Simulation summary

Formula; Symmetry; Case; Method; Remark; Effective mass of electrons [m₀]
Pb2Sn2HgS5; Cm; +1.5% biaxial strain in the (001) plane; SCAN+rVV10; -; 0.32
RbPbBi; P6_3mc; -; HSE06 hybrid DFT; -; 1.95
pyrite-type SiN2; -; +2.4% uniaxial strain along [001]; DFT-LDA; doubtful; 0.66
monoclinic indium tantalate; -; -1% biaxial strain in the (010) plane; r2SCAN meta-GGA; -; 1.05